Computed values

Cd3Hg2ZnS6 in P3m1, P substituting for S (next to 4 Cd), 1 in 18 by DD-r2SCANH (remark: doubtful) -> calculated largest energy gap near the Fermi level 1.098 eV, net μ$_{spin}$ per cell 0.000 Bohr magnetons, highest spin moment of any atom 0.068 Bohr magnetons
LaCoC$_{2}$ in #9, Ni$_{Co}$, site fraction 1/8 by AM05 -> calculated energy of the lowest unoccupied state relative to the highest occupied state 0.000 eV
L12 MnPt$_{3}$, Ir$_{Pt}$, site fraction 1/24 by HSE06 -> density of electronic states g(E) within roughly 0.4 eV on either side of the Fermi level 0.512 states/eV per atom, spin polarisation near the Fermi level 7.65 %, highest spin moment of any atom 4.346 Bohr magnetons
iron in #225, substitutional vanadium, site fraction 1/27 by PBEsol (remark: doubtful) -> cell parameter a 3.441 Å, average bond length at the dopant site (12 nearest neighbors) 2.460 Å, ΔV$_{atom}$/V$_{atom}$ 3.213 %
La8As5S3 in R-3m, neutral As vacancy (site 2 of 3), 32-atom cell, from the pure elements by optB88-vdW (remark: doubtful: it includes the strain energy of another functional's geometry) -> E$_{form}$ 3.90 eV
SrP$_{3}$ in #12, As$_{P}$ (site 2 of 4), site fraction 1/24 by LDA -> calculated energy of the lowest unoccupied state relative to the highest occupied state 0.165 eV
Ga2TeSe in P3m1 by MS2 -> electron effective mass m* 0.14 m_e
Zr$_{2}$Fe$_{8}$SiGe$_{3}$ in #38 by HISS (remark: doubtful: the cell isn't fully relaxed) -> cell volume per atom 15.0 Å³/atom